crystal	symmetry	case	functional	remark	result
gallium(III) arsenide (GaAs)	-	Ru in an interstitial position	r2SCAN with HSE06 band edges	-	full width at half maximum of the emission band at 300 K for electron capture at charge +2 0.22 eV
Mg$_{2}$CdZnSe$_{4}$	I-42m	Se vacancy	r2SCAN+rVV10 with HSE06 band edges	-	full width at half maximum of the emission band at 300 K for electron capture at charge +1 0.54 eV
r-boron monosulfide	R-3m	S-site O	r2SCAN+rVV10 with HSE06 band edges	-	full width at half maximum of the emission band at 300 K for hole capture at charge -1 0.47 eV
ferroelectric orthorhombic zirconium oxide	-	Cl in an interstitial position	r2SCAN with HSE06 band edges	further charges may be stable	full width at half maximum of the emission band at 300 K for electron capture at charge 0 0.78 eV
Sr$_{2}$Hf$_{3}$O$_{8}$	C2/m	O-site F, crystallographic position 8j, x/a = 0.1, y/b = 0.22, z/c = 0.89	r2SCAN with HSE06 band edges	further charges may be stable	full width at half maximum of the emission band at 300 K for hole capture at charge 0 0.71 eV
octalithium plumbate (Li$_{8}$PbO$_{6}$)	R-3	Li-site Cr, Wyckoff site 18f, x = 0.02, y = 0.37, z = 0.88	r2SCAN with HSE06 band edges	further charges may be stable	full width at half maximum of the emission band at 300 K for hole capture at charge +2 0.68 eV
Na$_{3}$DyCl$_{6}$	P2$_{1}$/c	Na-site Mg, Wyck. 2a, frac. coords. 0 0 0	r2SCAN+rVV10 with HSE06 band edges	further charges may be stable	full width at half maximum of the emission band at 300 K for hole capture at charge 0 0.54 eV
calcium tartrate (C$_{4}$H$_{4}$CaO$_{6}$)	C2/c	O-site N, Wyckoff site 8f, x = 0.05, y = 0.34, z = 0.99	r2SCAN+rVV10 with HSE06 band edges	-	full width at half maximum of the emission band at 300 K for electron capture at charge 0 1.09 eV